We ran PET-OMat-S (machine-learned potential) on orthorhombic EuGe2Si2Sr (#44) and found that its G_VRH is 21.48 GPa, its VRH-averaged elastic modulus E is 56.51 GPa, its maximum zone-centre phonon frequency ω_max of the modelled cell is 365.0 1/cm, its energy of mixing ΔE_mix (reference states: SrEuGe4 and SrEuSi4, both in space group I-4m2) is 24.19 meV atom⁻¹, its νH is 0.315 and its longitudinal sound velocity vl (polycrystalline) is 3.911 km s⁻¹.
When a neutral V(Te) center (site 1 of 5) in monoclinic ordered Hg0.8Zn0.2Te (#8) (30-atom supercell, elemental reference states) is calculated with PBEsol+D3(BJ) (remark: doubtful: it includes the strain energy of another functional's geometry), the E_form is 3.57 eV.
We ran PBE on the (11-20) face of hexagonal AgAuBi2Sr2 (#187) (7.4 Å slab) and found that its ⟨dNN⟩ is 2.973 Å, its z_max − z_min of the slab's atomic positions is 5.521 Å and its closest atom–atom distance is 2.773 Å.
We ran PBE on the (001) face of orthorhombic Co2Ge3Hf3 (#63) (6.6 Å slab) and found that its mean density of states in a window of roughly ±0.2 eV centred on EF is 0.975 states/eV per atom.
We ran PET-OMat-S (machine-learned potential) on cubic NiPt3Si4Ti4 (#215) and found that its polycrystalline shear wave velocity is 3.078 km s⁻¹ and its θD from elastic constants is 402.4 K.
When trigonal Cu4NaOS3 (#156) is calculated with PBE, the enthalpy of formation is -0.39 eV/atom.
When a neutral V(Sb) center in pyrochlore cadmium pyroantimonate (44-atom supercell, elemental reference states) is calculated with PBEsol+D3(BJ) (remark: doubtful: it includes the strain energy of another functional's geometry), the E_form is 11.52 eV.
We ran PBE on wolframite InTaO4 (P2/c) and found that its theoretical widest band gap in the vicinity of the Fermi level is 3.702 eV and its theoretical HOMO-LUMO gap is 3.702 eV.
We ran PET-OMat-S (machine-learned potential) on a neutral Si vacancy (next to 4 Si) in Si5C3 (P-43m) (32-atom cell, Si-rich) and found that its E_form is 1.41 eV.
When the (11-20) surface of Pt3NiAl6 (P3m1) (8.3 Å film) is calculated with PBEsol, the γ_surf is 1.65 J/m^2.
When a neutral Cr(i) center in rhombohedral chromium trifluoride (#167) (32-atom supercell) is calculated with LDA, the total spin magnetic moment of the cell is 30 μ_B and the maximum local spin moment is 3.642 μ_B.
When the (11-20) face of CuPt-type GaAs0.5Sb0.5 (8.5 Å slab) is calculated with PBE, the VBM depth below vacuum is 4.75 eV.
When a sheet of Al2GaIn3Se6 is calculated with PBEsol (remark: doubtful), the E_vac − E_CBM is 4.32 eV.
When the (100) surface of ZrO2 (Pca21) (5.3 Å film) is calculated with HSE06@PBE, the VBM depth below vacuum is 8.52 eV.
We ran PET-OMAD-S (machine-learned potential) on YCI (C2/m) (remark: doubtful: it includes the strain energy of another functional's geometry) and found that its enthalpy of formation is -0.99 eV/atom.
We ran PBEsol on the (100) face of orthorhombic IrSi2Ta (#31) (4.1 Å slab) and found that its VBM depth below vacuum is 4.84 eV.